Fe2PtPdNi2 [P4/mmm], (110) surface, 3.7 Å film by SevenNet-l3i5 (machine-learned potential) => surface energy 1.7 J/m²